Computed values

HfNH [F-43m]
functional: r²SCAN
average self-force constant of Hf: 270 N/m
average self-force constant of N: 242 N/m
average self-force constant of H: 85 N/m

Sr<sub>3</sub>Cr<sub>2</sub>TiO<sub>9</sub> [C2]
functional: r²SCAN+U
average self-force constant of Sr: 107 N/m
average self-force constant of Cr: 364 N/m
average self-force constant of Ti: 313 N/m
average self-force constant of O: 184 N/m

RbEu(SO4)2 [C2/c]
functional: r²SCAN
average self-force constant of Rb: 29 N/m
average self-force constant of Eu: 182 N/m
average self-force constant of S: 1193 N/m
average self-force constant of O: 352 N/m

CrMoO3 [R-3]
functional: r²SCAN+U
average self-force constant of Cr: 340 N/m
average self-force constant of Mo: 345 N/m
average self-force constant of O: 232 N/m

Ca2LaRuO6 [Pc]
functional: r²SCAN
average self-force constant of Ca: 141 N/m
average self-force constant of La: 173 N/m
average self-force constant of Ru: 555 N/m
average self-force constant of O: 170 N/m

Sc<sub>3</sub>ZrO<sub>6</sub> [P2<sub>1</sub>/m]
functional: r²SCAN
average self-force constant of Sc: 248 N/m
average self-force constant of Zr: 240 N/m
average self-force constant of O: 188 N/m

Au<sub>3</sub>F<sub>8</sub> [P2<sub>1</sub>/c]
functional: r²SCAN+rVV10
average self-force constant of Au: 437 N/m
average self-force constant of F: 147 N/m

MgNi<sub>2</sub>AsO<sub>6</sub> [P1]
functional: r²SCAN+U
average self-force constant of Mg: 163 N/m
average self-force constant of Ni: 306 N/m
average self-force constant of As: 508 N/m
average self-force constant of O: 248 N/m

NiMnSe<sub>2</sub> [P-3m1]
functional: r²SCAN
average self-force constant of Ni: 81 N/m
average self-force constant of Mn: 70 N/m
average self-force constant of Se: 106 N/m

MgMnTeO<sub>6</sub> [P312]
functional: r²SCAN+U
average self-force constant of Mg: 102 N/m
average self-force constant of Mn: 513 N/m
average self-force constant of Te: 751 N/m
average self-force constant of O: 257 N/m

FeGaIrO6 [P-31c]
functional: r²SCAN+U
average self-force constant of Fe: 148 N/m
average self-force constant of Ga: 253 N/m
average self-force constant of Ir: 744 N/m
average self-force constant of O: 227 N/m

Al<sub>5</sub>P<sub>3</sub>Se<sub>3</sub> [Pmm2]
functional: r²SCAN
average self-force constant of Al: 177 N/m
average self-force constant of P: 198 N/m
average self-force constant of Se: 136 N/m

Ba<sub>2</sub>UO<sub>2</sub>(PO<sub>4</sub>)<sub>2</sub> [P-1]
functional: r²SCAN
average self-force constant of Ba: 85 N/m
average self-force constant of U: 730 N/m
average self-force constant of P: 995 N/m
average self-force constant of O: 301 N/m

α-CrF4 [P42/mnm]
functional: r²SCAN+U+rVV10
average self-force constant of Cr: 604 N/m
average self-force constant of F: 178 N/m

Co<sub>3</sub>(C<sub>2</sub>O<sub>4</sub>)(SeO<sub>3</sub>)<sub>2</sub> [C2/m]
functional: r²SCAN+U
average self-force constant of Co: 172 N/m
average self-force constant of C: 857 N/m
average self-force constant of Se: 532 N/m
average self-force constant of O: 313 N/m

ScVCo<sub>2</sub>Sb<sub>2</sub> [Pmn2<sub>1</sub>]
functional: r²SCAN
average self-force constant of Sc: 160 N/m
average self-force constant of V: 165 N/m
average self-force constant of Co: 187 N/m
average self-force constant of Sb: 207 N/m